First-principles data

Calculations on LiH2SeI in #51 with r2SCAN+rVV10 yield a magnitude of the I quadrupole coupling constant of 82.7 MHz and a highest zero-field quadrupole resonance frequency of the I nuclei of 23.8 MHz.
Calculations on LaNi3Cu2 in #191 with r²SCAN yield a magnitude of the Ni quadrupole coupling constant of 14.1 MHz, a highest zero-field quadrupole resonance frequency of the Ni nuclei of 8.04 MHz, a Cu-site Vzz of -6.13 ×10²¹ V/m², a η of the EFG at Cu of 0.00, a magnitude of the Cu quadrupole coupling constant of 32.6 MHz and a highest zero-field quadrupole resonance frequency of the Cu nuclei of 16.3 MHz.
Calculations on Na2LaBiSe4 in P2/m with r2SCAN+rVV10 yield a magnitude of the Bi quadrupole coupling constant of 29.5 MHz and a highest zero-field quadrupole resonance frequency of the Bi nuclei of 4.77 MHz.
Calculations on SrNiRuB2 in I-4m2 with r²SCAN yield a magnitude of the Ni quadrupole coupling constant of 7.01 MHz, a highest zero-field quadrupole resonance frequency of the Ni nuclei of 3.50 MHz, a Ru-site Vzz of 9.47 ×10²¹ V/m², a η of the EFG at Ru of 0.00, a magnitude of the Ru quadrupole coupling constant of 105 MHz and a highest zero-field quadrupole resonance frequency of the Ru nuclei of 31.6 MHz.
Calculations on ZnGa2Te4 in I-42m with r2SCAN+rVV10 yield a magnitude of the Ga quadrupole coupling constant of 0.754 MHz, a highest zero-field quadrupole resonance frequency of the Ga nuclei of 0.377 MHz, a Te-site Vzz of -32.0 ×10²¹ V/m² and a η of the EFG at Te of 0.48.
Calculations on V2IrPd in #59 with r²SCAN yield a magnitude of the Pd quadrupole coupling constant of 39.9 MHz and a highest zero-field quadrupole resonance frequency of the Pd nuclei of 11.5 MHz.
With r²SCAN, we obtain for CaAu2O4 in #88 a magnitude of the O quadrupole coupling constant of 8.85 MHz and a highest zero-field quadrupole resonance frequency of the O nuclei of 2.51 MHz.
With r²SCAN, we obtain for ZnHfN2 in I41/amd a magnitude of the Hf quadrupole coupling constant of 219 MHz, a highest zero-field quadrupole resonance frequency of the Hf nuclei of 47.0 MHz, a N-site Vzz of 3.53 ×10²¹ V/m², a η of the EFG at N of 0.73, a magnitude of the N quadrupole coupling constant of 1.74 MHz and a highest zero-field quadrupole resonance frequency of the N nuclei of 1.62 MHz.
Calculations on Sc3O2N in #71 with r²SCAN yield a magnitude of the N quadrupole coupling constant of 0.301 MHz and a highest zero-field quadrupole resonance frequency of the N nuclei of 0.280 MHz.
With r2SCAN+rVV10, we obtain for C9H11AlO2S in #2 a magnitude of the S quadrupole coupling constant of 34.6 MHz and a highest zero-field quadrupole resonance frequency of the S nuclei of 19.6 MHz.
Calculations on ordered ZnGa4.5Al0.5 in #123 with r²SCAN yield a magnitude of the Al quadrupole coupling constant of 3.98 MHz and a highest zero-field quadrupole resonance frequency of the Al nuclei of 1.19 MHz.
With r²SCAN, we obtain for PbFCl-type PrOCl a magnitude of the Cl quadrupole coupling constant of 0.695 MHz and a highest zero-field quadrupole resonance frequency of the Cl nuclei of 0.348 MHz.
With r2SCAN+U, we obtain for CrZrVO6 in #102 a magnitude of the Zr quadrupole coupling constant of 24.9 MHz, a highest zero-field quadrupole resonance frequency of the Zr nuclei of 7.40 MHz, a V-site Vzz of 1.38 ×10²¹ V/m², a η of the EFG at V of 0.79, a magnitude of the V quadrupole coupling constant of 1.73 MHz and a highest zero-field quadrupole resonance frequency of the V nuclei of 0.347 MHz.
With r2SCAN+rVV10, we obtain for BaBSe3 in #14 a magnitude of the B quadrupole coupling constant of 2.14 MHz and a highest zero-field quadrupole resonance frequency of the B nuclei of 1.11 MHz.
With r2SCAN+rVV10, we obtain for C20H28CuNa2O26 in #12 a magnitude of the Cu quadrupole coupling constant of 125 MHz and a highest zero-field quadrupole resonance frequency of the Cu nuclei of 63.9 MHz.
Calculations on BaSrCu2O4 in #38 with r2SCAN+U yield a magnitude of the Sr quadrupole coupling constant of 26.7 MHz and a highest zero-field quadrupole resonance frequency of the Sr nuclei of 4.35 MHz.
With r2SCAN+rVV10, we obtain for Sr2ScZrAs4 in #10 a magnitude of the Zr quadrupole coupling constant of 5.23 MHz and a highest zero-field quadrupole resonance frequency of the Zr nuclei of 1.44 MHz.
Calculations on C20H28CoNa2O26 in #2 with r2SCAN+U+rVV10 yield a magnitude of the Co quadrupole coupling constant of 101 MHz and a highest zero-field quadrupole resonance frequency of the Co nuclei of 21.4 MHz.
With r²SCAN, we obtain for MnPdCu4 in #12 a magnitude of the Pd quadrupole coupling constant of 60.7 MHz and a highest zero-field quadrupole resonance frequency of the Pd nuclei of 17.1 MHz.
Calculations on Li2SrSnS4 in #121 with r²SCAN yield a magnitude of the S quadrupole coupling constant of 21.7 MHz and a highest zero-field quadrupole resonance frequency of the S nuclei of 10.9 MHz.
With r²SCAN, we obtain for La3RuAl3Sn2 in #189 a magnitude of the Ru quadrupole coupling constant of 38.5 MHz, a highest zero-field quadrupole resonance frequency of the Ru nuclei of 11.5 MHz, an Al-site Vzz of -2.84 ×10²¹ V/m², a η of the EFG at Al of 0.02, a magnitude of the Al quadrupole coupling constant of 10.1 MHz and a highest zero-field quadrupole resonance frequency of the Al nuclei of 3.02 MHz.
With r2SCAN+rVV10, we obtain for CsRbAu4P2 in #119 a magnitude of the Rb quadrupole coupling constant of 12.6 MHz and a highest zero-field quadrupole resonance frequency of the Rb nuclei of 6.31 MHz.
Calculations on Zr3Ir2PdIn2Al in #38 with r²SCAN yield a magnitude of the In quadrupole coupling constant of 171 MHz, a highest zero-field quadrupole resonance frequency of the In nuclei of 28.2 MHz, an Al-site Vzz of 1.13 ×10²¹ V/m², a η of the EFG at Al of 0.04, a magnitude of the Al quadrupole coupling constant of 4.02 MHz and a highest zero-field quadrupole resonance frequency of the Al nuclei of 1.21 MHz.
With r²SCAN, we obtain for ScHfZn in #107 a magnitude of the Hf quadrupole coupling constant of 375 MHz, a highest zero-field quadrupole resonance frequency of the Hf nuclei of 80.3 MHz, a Zn-site Vzz of -3.17 ×10²¹ V/m², a η of the EFG at Zn of 0.00, a magnitude of the Zn quadrupole coupling constant of 9.34 MHz and a highest zero-field quadrupole resonance frequency of the Zn nuclei of 2.80 MHz.
Calculations on InICl2 in #12 with r2SCAN+rVV10 yield a magnitude of the I quadrupole coupling constant of 791 MHz, a highest zero-field quadrupole resonance frequency of the I nuclei of 232 MHz, a Cl-site Vzz of -12.1 ×10²¹ V/m², a η of the EFG at Cl of 0.52, a magnitude of the Cl quadrupole coupling constant of 23.8 MHz and a highest zero-field quadrupole resonance frequency of the Cl nuclei of 12.4 MHz.
With r²SCAN, we obtain for BaIrZn2In in #123 a magnitude of the Zn quadrupole coupling constant of 45.4 MHz, a highest zero-field quadrupole resonance frequency of the Zn nuclei of 13.6 MHz, an In-site Vzz of -38.7 ×10²¹ V/m², a η of the EFG at In of 0.00, a magnitude of the In quadrupole coupling constant of 722 MHz and a highest zero-field quadrupole resonance frequency of the In nuclei of 120 MHz.
Calculations on CdAsSe2Cl in C2/m with r2SCAN+rVV10 yield a magnitude of the Cl quadrupole coupling constant of 15.1 MHz and a highest zero-field quadrupole resonance frequency of the Cl nuclei of 7.81 MHz.
Calculations on Ba2Pt4ZnSn3 in #115 with r²SCAN yield a magnitude of the Zn quadrupole coupling constant of 12.5 MHz and a highest zero-field quadrupole resonance frequency of the Zn nuclei of 3.74 MHz.
With r²SCAN, we obtain for Ti6Mo2Zn in C2/m a magnitude of the Zn quadrupole coupling constant of 3.38 MHz and a highest zero-field quadrupole resonance frequency of the Zn nuclei of 0.923 MHz.
Calculations on LiInSnO4 in Imma with r²SCAN yield a magnitude of the In quadrupole coupling constant of 131 MHz, a highest zero-field quadrupole resonance frequency of the In nuclei of 20.3 MHz, a Sn-site Vzz of -6.46 ×10²¹ V/m² and a η of the EFG at Sn of 0.97.
Calculations on HfZr2N3 in #71 with r²SCAN yield a magnitude of the Zr quadrupole coupling constant of 6.57 MHz and a highest zero-field quadrupole resonance frequency of the Zr nuclei of 1.92 MHz.
Calculations on CuAlSeS in #24 with r²SCAN yield a magnitude of the S quadrupole coupling constant of 7.81 MHz and a highest zero-field quadrupole resonance frequency of the S nuclei of 4.16 MHz.